Simulation summary

We ran r²SCAN on LaSc$_{2}$Cu$_{9}$ in P6$_{3}$/mmc, no. 194 and found that its electrons per atom (filled shells, La 5d) is 2.7, its band centre from the Fermi level (filled shells, La 5d) is -2.67 eV, its electrons per atom (filled shells, La 4f) is 0.2, its band centre from the Fermi level (filled shells, La 4f) is -2.38 eV, its electrons per atom (filled shells, Sc 3d) is 1.9 and its band centre from the Fermi level (filled shells, Sc 3d) is -2.07 eV. When CrVSe$_{3}$ in P2$_{1}$/m, no. 11 is calculated with r²SCAN, the electrons per atom (filled shells, Cr 3d) is 4.8, the band centre from the valence band top (filled shells, Cr 3d) is -2.58 eV, the electrons per atom (filled shells, V 3d) is 3.7, the band centre from the valence band top (filled shells, V 3d) is -1.85 eV, the electrons per atom (filled shells, Se 4p) is 4.6 and the band centre from the valence band top (filled shells, Se 4p) is -3.28 eV. We ran r2SCAN+rVV10 on C4H14N3O12S2Tb in P-1 and found that its electrons per atom (filled shells, N 2p) is 1.8, its band centre from the valence band top (filled shells, N 2p) is -8.17 eV, its electrons per atom (filled shells, H 1s) is 0.6, its band centre from the valence band top (filled shells, H 1s) is -5.13 eV, its electrons per atom (filled shells, Tb 5d) is 1.2 and its band centre from the valence band top (filled shells, Tb 5d) is -4.28 eV. We ran r²SCAN on BiRe$_{3}$O$_{12}$ in R3c, no. 161 and found that its electrons per atom (filled shells, Bi 6s) is 1.8, its band centre from the valence band top (filled shells, Bi 6s) is -7.29 eV, its electrons per atom (filled shells, Bi 6p) is 1.0, its band centre from the valence band top (filled shells, Bi 6p) is -4.39 eV, its electrons per atom (filled shells, Re 5d) is 3.9 and its band centre from the valence band top (filled shells, Re 5d) is -4.20 eV. We ran r2SCAN+rVV10 on C$_{10}$H$_{12}$F$_{6}$O$_{6}$ in P2$_{1}$, no. 4 and found that its electrons per atom (filled shells, C 2p) is 2.3, its band centre from the valence band top (filled shells, C 2p) is -4.83 eV, its electrons per atom (filled shells, H 1s) is 0.6, its band centre from the valence band top (filled shells, H 1s) is -4.28 eV, its electrons per atom (filled shells, O 2p) is 4.6 and its band centre from the valence band top (filled shells, O 2p) is -3.14 eV. When La$_{5}$IrSb$_{2}$ in Pnma, no. 62 is calculated with r2SCAN+rVV10, the electrons per atom (filled shells, Sb 5s) is 1.5, the band centre from the Fermi level (filled shells, Sb 5s) is -9.39 eV, the electrons per atom (filled shells, Sb 5p) is 3.7 and the band centre from the Fermi level (filled shells, Sb 5p) is -2.65 eV. We ran r²SCAN on YCu$_{4}$ in I4/mmm, no. 139 and found that its electrons per atom (filled shells, Y 4d) is 2.5, its band centre from the Fermi level (filled shells, Y 4d) is -2.61 eV, its electrons per atom (filled shells, Cu 3d) is 9.8 and its band centre from the Fermi level (filled shells, Cu 3d) is -3.03 eV. We ran r2SCAN+U+rVV10 on MnS$_{2}$O$_{6}$F$_{2}$ in P$\bar{3}$, no. 147 and found that its electrons per atom (filled shells, F 2p) is 5.4 and its band centre from the valence band top (filled shells, F 2p) is -5.92 eV. We ran r2SCAN+rVV10 on Cs2Li2CeSe4 in C2/m and found that its electrons per atom (filled shells, Cs 5p) is 6.0, its band centre from the valence band top (filled shells, Cs 5p) is -8.03 eV, its electrons per atom (filled shells, Ce 5d) is 2.1, its electrons per atom (filled shells, Ce 4f) is 1.0, its band centre from the valence band top (filled shells, Ce 4f) is -0.68 eV and its electrons per atom (filled shells, Se 4p) is 4.9. We ran r²SCAN on RbPuP$_{2}$S$_{7}$ in P2$_{1}$/c, no. 14 and found that its electrons per atom (filled shells, S 3p) is 4.5 and its band centre from the valence band top (filled shells, S 3p) is -3.07 eV. We ran r2SCAN+rVV10 on Rb2HfBr2F4 in I4/mmm and found that its electrons per atom (filled shells, F 2p) is 5.6 and its band centre from the valence band top (filled shells, F 2p) is -2.74 eV. When Tl$_{2}$TiCl$_{2}$F$_{4}$ in C2/m, no. 12 is calculated with r²SCAN, the electrons per atom (filled shells, Tl 6s) is 1.9, the band centre from the valence band top (filled shells, Tl 6s) is -2.40 eV, the electrons per atom (filled shells, Tl 6p) is 0.5, the band centre from the valence band top (filled shells, Tl 6p) is -2.80 eV, the electrons per atom (filled shells, Ti 3d) is 1.9 and the band centre from the valence band top (filled shells, Ti 3d) is -4.02 eV. When Sc5Zn2Ga5 in Immm is calculated with r²SCAN, the electrons per atom (filled shells, Ga 4p) is 2.8 and the band centre from the Fermi level (filled shells, Ga 4p) is -2.66 eV. When AuICl$_{4}$ in C2/c, no. 15 is calculated with r2SCAN+rVV10, the electrons per atom (filled shells, Au 5d) is 9.0, the band centre from the valence band top (filled shells, Au 5d) is -4.12 eV, the electrons per atom (filled shells, I 5p) is 4.7, the band centre from the valence band top (filled shells, I 5p) is -1.19 eV, the electrons per atom (filled shells, Cl 3p) is 5.3 and the band centre from the valence band top (filled shells, Cl 3p) is -2.51 eV. We ran r²SCAN on Ta$_{3}$Ni$_{4}$ in I4/mmm, no. 139 and found that its electrons per atom (filled shells, Ta 5d) is 4.1, its band centre from the Fermi level (filled shells, Ta 5d) is -2.91 eV, its electrons per atom (filled shells, Ni 3d) is 8.8 and its band centre from the Fermi level (filled shells, Ni 3d) is -2.28 eV. When Mn$_{13}$Fe$_{3}$O$_{32}$ in C2/m, no. 12 is calculated with r2SCAN+U, the electrons per atom (filled shells, Mn 3d) is 4.8, the band centre from the valence band top (filled shells, Mn 3d) is -3.85 eV, the electrons per atom (filled shells, Fe 3d) is 5.9, the band centre from the valence band top (filled shells, Fe 3d) is -3.72 eV, the electrons per atom (filled shells, O 2p) is 4.8 and the band centre from the valence band top (filled shells, O 2p) is -2.86 eV. When C$_{14}$H$_{12}$N$_{2}$O$_{6}$Zn in C2/c, no. 15 is calculated with r2SCAN+rVV10, the electrons per atom (filled shells, C 2p) is 2.6, the band centre from the valence band top (filled shells, C 2p) is -4.85 eV, the electrons per atom (filled shells, O 2p) is 4.9 and the band centre from the valence band top (filled shells, O 2p) is -4.09 eV. We ran r²SCAN on PdZn$_{5}$ in Cmmm, no. 65 and found that its electrons per atom (filled shells, Pd 4d) is 9.6, its band centre from the Fermi level (filled shells, Pd 4d) is -3.68 eV, its electrons per atom (filled shells, Zn 3d) is 10 and its band centre from the Fermi level (filled shells, Zn 3d) is -7.94 eV. When Mn$_{5}$Rh$_{6}$In in Immm, no. 71 is calculated with r²SCAN, the electrons per atom (filled shells, In 5p) is 2.3 and the band centre from the Fermi level (filled shells, In 5p) is -3.63 eV. We ran r²SCAN on MgNi3Si2 in P63/mmc and found that its electrons per atom (filled shells, Ni 3d) is 9.0, its band centre from the Fermi level (filled shells, Ni 3d) is -2.70 eV, its electrons per atom (filled shells, Si 3p) is 3.2 and its band centre from the Fermi level (filled shells, Si 3p) is -4.71 eV. When Rb2CaHf3O8 in R3m is calculated with r²SCAN, the electrons per atom (filled shells, Rb 4p) is 6.0, the band centre from the valence band top (filled shells, Rb 4p) is -9.20 eV, the electrons per atom (filled shells, Hf 5d) is 1.7, the band centre from the valence band top (filled shells, Hf 5d) is -2.55 eV, the electrons per atom (filled shells, O 2p) is 5.1 and the band centre from the valence band top (filled shells, O 2p) is -1.54 eV. When K$_{2}$Zn$_{3}$SnP$_{4}$ in Cm, no. 8 is calculated with r²SCAN, the electrons per atom (filled shells, K 3p) is 6.0, the band centre from the valence band top (filled shells, K 3p) is -14.63 eV, the electrons per atom (filled shells, Zn 3d) is 10, the band centre from the valence band top (filled shells, Zn 3d) is -7.07 eV, the electrons per atom (filled shells, Sn 5s) is 1.3 and the band centre from the valence band top (filled shells, Sn 5s) is -8.60 eV. When K4HfSb2F14 in P-1 is calculated with r²SCAN, the electrons per atom (filled shells, Sb 5p) is 1.2, the band centre from the valence band top (filled shells, Sb 5p) is -3.41 eV, the electrons per atom (filled shells, F 2p) is 5.6 and the band centre from the valence band top (filled shells, F 2p) is -2.95 eV. When Li$_{3}$CeY$_{2}$Te$_{6}$ in C2/m, no. 12 is calculated with r2SCAN+rVV10, the electrons per atom (filled shells, Ce 5d) is 1.9, the electrons per atom (filled shells, Ce 4f) is 1.3, the band centre from the valence band top (filled shells, Ce 4f) is -0.16 eV, the electrons per atom (filled shells, Y 4d) is 1.8, the electrons per atom (filled shells, Te 5s) is 1.7 and the band centre from the valence band top (filled shells, Te 5s) is -10.84 eV.